Calculated properties

PBEsol+DMFT run on cobalt silicide Co2Si (P-62m) finished: largest paramagnetic-state d-shell local moment at long times = 0.401 μB, largest instantaneous d-shell magnetic moment = 1.448 μB, effective mass enhancement = 1.753